First-principles data

According to HSE, the neutral v_Ni defect (4-fold site) in tetragonal Ca2Ni3CuGa4 (P-4m2) (30-atom cell, from the pure elements) (remark: doubtful: it includes the strain energy of another functional's geometry) has a defect formation energy of 0.68 eV.
At the GGA-PBEsol level, Pd6Cu2Ge (P-62m) shows a C33 of 267.2 GPa, a C44 of 54.19 GPa, a Poisson's ratio (Voigt–Reuss–Hill average) of 0.379, a v_L (polycrystal) of 4.752 km s⁻¹, a polycrystalline shear wave velocity of 2.100 km s⁻¹ and a Debye characteristic temperature from elastic data of 293.4 K.
According to r2SCANh, monoclinic strontium monofluorophosphate (P2_1/c) has a calculated largest eigenvalue gap in the neighborhood of the Fermi level of 7.203 eV and a calculated gap between the highest occupied and lowest unoccupied levels of 7.203 eV.
At the MACE-MPA-0 (machine-learned potential) level, tetragonal CaRuNiGa2 (I-4m2) shows a bulk modulus of 71 GPa.
According to MGGAC, Na2PbMnCl6 (R3) has a largest local magnetic moment (spin contribution) of 4.602 Bohr magnetons.
At the HSE level, the (1 0 0) surface of tetragonal La2Sc2Ge2N (I4/mmm) (4.4 Å film) shows an electron work function of 2.48 eV.
According to OFR2, the Ag_Ni defect in trigonal Ni2Cu4Al9 (P-3m1) (1 in 6) (remark: doubtful: it includes the strain energy of another functional's geometry) has a ΔE_sub of 2.11 eV.
According to GGA-PBEsol, the (10-10) surface of trigonal Cs2ThI6 (P-3m1) (7.2 Å film) has a calculated bandgap of 3.14 eV.
At the GGA-PBEsol level, trigonal RhMn3Se8 (P-3m1) shows a density of electronic states g(E) within roughly 0.4 eV on either side of the Fermi level of 0.440 states/eV per atom, a spin polarisation in the vicinity of the Fermi level of 12.88 % and a largest local magnetic moment (spin contribution) of 3.317 Bohr magnetons.
At the r2SCAN+D3(BJ) level, the Sb_Se defect (site 4 of 6) in trigonal Hf3TiS2Se6 (P3m1) (1 in 18) shows a cell length a of 3.668 Å, a c of 24.38 Å, an average distance from the impurity site to the 3 nearest atoms of 2.887 Å and a relative change in volume per atom of -0.096 %.
At the BEEF-vdW level, monoclinic Cu2HgSnSe3S (Cm) (remark: doubtful: it includes the strain energy of another functional's geometry) shows a Cu2HgSnSe4–Cu2HgSnS4 mixing energy (I-42m endmembers as reference) of 1.877 meV per atom.
At the HSE level, a (110) surface slab of Co2Pt (about 7 Å thick ({100} on the underlying cubic axes), with Fe for the outermost Co) (remark: doubtful: the cells may be in different spin or electronic states, so their differences needn't come from the stated change) shows a total magnetic moment per atom of 1.91 μB/atom.